First-principles data

According to r2SCAN+D3(BJ), a neutral germanium vacancy defect (VGe) (site 2 of 2) in Rb3KZn2Ge2 in Pm, no. 6 (cell size N_atoms = 32) (remark: doubtful: the moment doesn't fit the electron count, so bands are partly filled on this k-mesh) has a net magnetic moment of the simulation cell (spin only) of 1.75 Bohr magnetons and a highest spin magnetic moment among all atomic sites of 0.064 Bohr magnetons.

At the TASK level, the (001) surface of Sc3InN4 in Pmmn (12.7 Å film) shows a valence band maximum below the vacuum level of 4.21 eV.